Simulation summary

* TlZnMoO4(OH) [P31, no. 144]: r2SCAN+rVV10 incompressibility 28 GPa, shear modulus 7 GPa, elastic modulus (E) 20 GPa
* RbIn(OH)4 [C2, no. 5]: r²SCAN incompressibility 33 GPa, shear modulus 16 GPa, elastic modulus (E) 41 GPa